DFT results

Crystal  Symmetry  Case  Theory  Result
zirconium disilicide  No. 63  under an applied pressure of 10 GPa  rSCAN  density of states within about 0.2 eV of the Fermi energy 0.187 states/eV per atom
Ni7Hf  No. 187  under +3.6% shear between [1-100] and [0001]  DFT-r2SCAN  density of states within about 0.2 eV of the Fermi energy 1.312 states/eV per atom; spin polarisation near the Fermi level -71.82 %; largest atomic spin magnetic moment 0.662 μ_B
ZnTi2N MAX phase  -  under +3.38% shear between [0001] and [11-20]  DFT-r2SCAN  density of states within about 0.2 eV of the Fermi energy 0.498 states/eV per atom; strain energy Es 4.151 meV per atom; shearing stress 2.975 GPa
Zn6CAs2  No. 162  under an applied pressure of 10 GPa  DFT-PBEsol  density of states within about 0.2 eV of the Fermi energy 0.173 states/eV per atom
IrCo2TiSi5  No. 156  +1% biaxial strain in (0001), no Poisson relaxation  MS-PBEl  density of states within about 0.2 eV of the Fermi energy 0.498 states/eV per atom; strain energy Es 3.267 meV per atom; ⟨σ∥⟩ (tension positive) 3.830 GPa
dimolybdenum boride  No. 140  lattice fixed to that of Mn2B  DFT-r2SCAN  density of states within about 0.2 eV of the Fermi energy 0.454 states/eV per atom
TiRhAuSn  F-43m  on the lattice of TiRhCuSn  DFT-r2SCAN  density of states within about 0.2 eV of the Fermi energy 0.626 states/eV per atom; mean Fermi speed 3.417 10⁵ m/s
PbZn4Te5  I4/mmm  -  SCAN  density of states within about 0.2 eV of the Fermi energy 0.363 states/eV per atom